{"formula": "SrGaGeH", "sg": "P3m1", "xc": "DFT (PBEsol)", "elastic constant C13 [GPa]": 22.61, "elastic constant C33 [GPa]": 64.84, "elastic constant C44 [GPa]": 42.26, "polycrystalline Poisson's ratio ν (Hill average)": 0.180, "polycrystalline longitudinal sound velocity [km/s]": 4.590, "vt (polycrystal) [km/s]": 2.869}
{"formula": "KYSe2", "sg": "R-3m, #166", "xc": "DFT (PBEsol)", "elastic constant C13 [GPa]": 22.52, "elastic constant C33 [GPa]": 64.09, "elastic constant C44 [GPa]": 25.20, "polycrystalline Poisson's ratio ν (Hill average)": 0.238, "polycrystalline longitudinal sound velocity [km/s]": 4.156, "vt (polycrystal) [km/s]": 2.437}
{"formula": "InAl2P2As", "sg": "I-4m2, #119", "xc": "SCAN", "elastic constant C13 [GPa]": 60.33, "elastic constant C33 [GPa]": 114.6, "elastic constant C44 [GPa]": 28.68, "polycrystalline Poisson's ratio ν (Hill average)": 0.315, "Vickers hardness predicted by an empirical model [GPa]": 5.062, "polycrystalline longitudinal sound velocity [km/s]": 5.779}
{"formula": "GaAl2P2As", "sg": "I-4m2, #119", "xc": "DFT (PBE)", "elastic constant C13 [GPa]": 55.10, "elastic constant C33 [GPa]": 117.5, "elastic constant C44 [GPa]": 56.84, "polycrystalline Poisson's ratio ν (Hill average)": 0.253, "Vickers hardness predicted by an empirical model [GPa]": 6.776, "polycrystalline longitudinal sound velocity [km/s]": 6.425}